formula; case; functional; remark; highest filled level relative to the wurtzite phase's (aligned at the anions) [eV]; lowest empty level relative to the wurtzite phase's (aligned at the anions) [eV]
rock salt GaN with Mg on 4.17% of the cation sites and Si on 4.17% of the cation sites; stress-free, one quasi-random Ga44Mg2Si2N48 cell; HSE06 on r2SCAN+rVV10 geometries; not checked against measurements; 0.12; -1.20
layered hexagonal ZnO doped with 8.33 cat% Sr, held flat; zero pressure, one Zn44Sr4O48 SQS; HSE06 on r2SCAN+rVV10 geometries; not checked against measurements; -0.05; 0.04
layered hexagonal AlN, held flat, with Zr substituted on 12.5% of cation sites and 4.17% of cation sites left vacant for charge compensation; zero pressure, one Al40Zr6N48 SQS; HSE06 on r2SCAN+rVV10 geometries; not checked against measurements; 0.35; 0.05
layered hexagonal Al0.67Sc0.33N, held flat, with Hf substituted on 18.8% of cation sites and 6.25% of cation sites left vacant for charge compensation; zero pressure, one Al20Sc16Hf9N48 SQS; HSE06 on r2SCAN+rVV10 geometries; not checked against measurements; 0.22; -0.15
layered hexagonal Ga0.75Sc0.25N doped with 33.3 cat% Al, held flat; zero pressure, one Ga20Al16Sc12N48 SQS; HSE06 on r2SCAN+rVV10 geometries; not checked against measurements; 1.04; 0.02
layered hexagonal (held flat) GaN with Li on 12.5% of the cation sites and Nb on 12.5% of the cation sites; stress-free, one quasi-random Ga36Li6Nb6N48 cell; HSE06 on r2SCAN+rVV10 geometries; not checked against measurements; 0.25; 0.20
rock salt AlN with Sc on 12.5% of the cation sites; stress-free, one quasi-random Al42Sc6N48 cell; HSE06 on r2SCAN+rVV10 geometries; not checked against measurements; 1.04; -0.44
layered hexagonal GaN doped with 8.33 cat% Nd, held flat; zero pressure, one Ga44Nd4N48 SQS; HSE06 on r2SCAN+rVV10 geometries; "not checked against measurements; 4f levels left out"; 0.46; -0.08
Mg/Mo co-doped zinc-blende AlN (12.5% Mg and 4.17% Mo, as fractions of cation sites); zero pressure, one Al40Mg6Mo2N48 SQS; HSE06 on r2SCAN+rVV10 geometries; not checked against measurements; 0.25; -0.10
h-BN-like bulk AlN (layers kept flat) with 8.33 cat.% B overall and alternating B-containing and B-free basal planes; variable-cell relaxation to zero stress, Al44B4N48 supercell; HSE06 on r2SCAN+rVV10 geometries; not checked against measurements; 1.10; 0.18
halite-type GaN with indium replacing 41.7% of the host cations; zero pressure, one Ga28In20N48 SQS; HSE06 on r2SCAN+rVV10 geometries; not checked against measurements; 0.14; 0.15
layered hexagonal (held flat) GaN with Be on 12.5% of the cation sites and compensating vacancies on 4.17% of the N sites; stress-free, one quasi-random Ga42Be6N46 cell; HSE06 on r2SCAN+rVV10 geometries; not checked against measurements; 0.44; 0.03
rock salt AlN with In on 16.7% of the cation sites; stress-free, one quasi-random Al40In8N48 cell; HSE06 on r2SCAN+rVV10 geometries; not checked against measurements; 0.11; 1.48
ZnO:Na,Al (16.7 and 16.7 cat%, respectively), layered hexagonal structure with the layers fixed flat; zero pressure, one Zn32Na8Al8O48 SQS; HSE06 on r2SCAN+rVV10 geometries; not checked against measurements; -0.27; 0.10
calcium-substituted bulk Al0.67Sc0.33N in the graphite-like hexagonal phase (sheets held planar, 12.5% of cations substituted, compensated by removing 4.17% of the nitrogen); zero pressure, one Al26Sc16Ca6N46 SQS; HSE06 on r2SCAN+rVV10 geometries; not checked against measurements; 0.64; 0.02
layered hexagonal (held flat) GaN with Yb on 33.3% of the cation sites; stress-free, one quasi-random Ga32Yb16N48 cell; HSE06 on r2SCAN+rVV10 geometries; "not checked against measurements; 4f levels left out"; 0.83; -0.08